Computed values

DFT (PBE) gives monoclinic Hf5ZrN6O3 (space group Cm) (remark: doubtful: it includes the strain energy of another functional's geometry) a Hf2N2O–Zr2N2O mixing energy (Cm endmembers as reference) of 1.993 meV/atom.